Simulation summary

HSE06@PBE gives a 2D sheet of As4S3Te3 (in-plane εxx = εyy = -3%) (remark: doubtful) an electron affinity χ of 4.8 eV.
r2SCAN+SOC predicts that Sc6PtSe2 (P-62m) has a near-Fermi-level density of states (DOS, window half-width ≈ 0.2 eV) of 1.029 states/eV per atom.
DFT-r2SCAN predicts that Cs2KInH4 (Cm) has a mean atomic volume of 27 Å³/atom.
PET-MAD-S 1.6 (machine-learned potential) gives Hf4IrZn3 (Pmmm) a Hill shear modulus of 22.70 GPa, an E_Hill of 64.32 GPa, a Poisson's ratio (Voigt–Reuss–Hill average) of 0.417, a longitudinal wave velocity of the polycrystalline aggregate of 3.490 km s⁻¹, a vt (polycrystal) of 1.318 km s⁻¹ and a θD from the mean sound velocity of 171.5 K.